Computed values

Q: What does r²SCAN give for Ba<sub>3</sub>RhC<sub>3</sub>N<sub>3</sub> [P6<sub>3</sub>/m, hexagonal] (at 2 GPa)?
A: The theoretical E<sub>g</sub> (direct) is 1.218 eV.

Q: What does WC give for RuNi<sub>2</sub>Pt<sub>2</sub>Pd [P4/mmm, tetragonal]?
A: The N(E) within ~0.2 eV of E<sub>F</sub> is 1.532 states/eV per atom, the degree of spin polarisation around E<sub>F</sub> is -37.23 % and the largest single-site spin moment (m<sub>max</sub>) is 0.547 Bohr magnetons.

Task: estimate the MACE-MPA-0 (machine-learned potential) result for Co<sub>9</sub>AgCu<sub>2</sub> [P-1, triclinic] (P-1 ordering, 67% unlike pairs).
Answer: volume per atom 11.7 Å³/atom

Q: What does MS0 give for Rb<sub>3</sub>KCa<sub>2</sub>Pb<sub>2</sub> [Pm, monoclinic] (+1% biaxial strain parallel to (100))?
A: The volume per atom is 53.7 Å³/atom.